Computed values

According to RPBE//rev-vdW-DF2, CH3CH2I(ads) → C2H5(ads) + I(ads) on Mo(110) at a Cl precoverage of 8.9 nm⁻² (periodic surface cell of 1.12 square nanometres) (remark: the barrier may be too high, as the path starts above the reactants' lowest state; the saddle is mainly another motion than the bond's breaking; it binds differently on the clean surface) has a change in transition-state energy from the clean surface, with both energies relative to the gas of 3.12 eV.
According to rev-vdW-DF2, the reaction Ru(C2H5)Cp(CO)2* → Ru(C2H5)(CO)2* + (Cp)* on Ru(0001) precovered with 5.0 C2H5 per nm² (1.59 nm² cell) (remark: this method missed its lab check on clean surfaces' barriers; the layer rearranges into a higher form than its reference, and a lower one may exist; the search may have missed a lower arrangement of the layer; only an estimate, as no saddle converged; it binds differently on the clean surface; the clean surface's value is doubtful) has a change in transition-state energy from the clean surface, with both energies relative to the gas of 3.02 eV.